Q: What does DFT-PBEsol give for the BaAgBiTe3(010) surface [P21/m] (slab thickness = 4.5 Å)?
A: The ionization energy is 4.80 eV.

Task: estimate the EAM (force field) result for CoCu3Ni [Cm].
Answer: bulk modulus 129 GPa

Task: estimate the hybrid DFT (HSE06) result for the Ir4Ni5(110) surface [I4/mmm] (slab thickness = 11.0 Å).
Answer: computed band gap 0.00 eV

Task: estimate the HSE06+D3(BJ) result for a free-standing 2D crystal of USeO5 [P21/m] (thickness of 2 layers).
Answer: computed band gap 4.19 eV

Q: What does rev-vdW-DF2 give for In_Sn (site 1 of 4) in SrY2Sn9 [P4/mmm] (site fraction 1/18)?
A: The density of states within about 0.4 eV of the Fermi level is 0.460 states/eV per atom.

Q: What does BEEF-vdW give for Au substituting for Ag in AgCu7 [Cmmm] (1 in 4) (remark: doubtful: it includes the strain energy of another functional's geometry)?
A: The substitution energy is -0.44 eV.

Q: What does DFT (r2SCAN) give for the BaLa2O2(101) surface [I4/mmm] (slab thickness = 8.1 Å)?
A: The surface energy is 0.55 J/m2.

Task: estimate the DFT (LDA) result for Vac_Mo[0] (site 1 of 2) in ordered Ta0.5Nb0.5MoS4 [Pmm2] (calculated in a cell of 24 atoms).
Answer: density of states within about 0.4 eV of the Fermi level 0.721 states/eV per atom

Q: What does DFT (r2SCAN) give for Ga_Sn in BaHgSnS4 [Ama2] (site fraction 1/4)?
A: The lattice constant a is 10.85 Å, the lattice constant b is 10.88 Å, the lattice constant c is 6.682 Å, the mean distance from the doped site to its 4 nearest neighbours is 2.288 Å and the change in volume per atom is -1.552 %.

Task: estimate the DFT (r2SCAN) result for Ge_Al in Ni2CuAl [I4/mmm] (site fraction 1/8).
Answer: density of states within about 0.4 eV of the Fermi level 0.380 states/eV per atom

Task: estimate the DFT-PBEsol result for Sr_Ba in BaCoSO [P21/m] (site fraction 1/8).
Answer: net spin moment of the cell 0.000 μB and largest spin moment on one atom 1.741 μB

Task: estimate the DFT (r2SCAN) result for a free-standing 2D crystal of ordered In0.5Ga0.5Se0.5Te0.5 (remark: doubtful).
Answer: electron affinity 4.41 eV